When a substrate-free Hf0.5Zr0.5O2 film with a thickness of 5 cation layers, cut parallel to the (111) plane of the polar Pca21 crystal (polar axis c, Hf and Zr in alternate planes, with 1 × (O replaced by N on the positive face and H⁺ added on the negative face) per 45 Å² cell) is calculated with r2SCAN+rVV10 (remark: not checked against measurements), the energy change ΔE on adding charges to the faces of the bare film by uptake of NH3 and loss of H2O (per pair, negative when favoured) is 0.586 eV.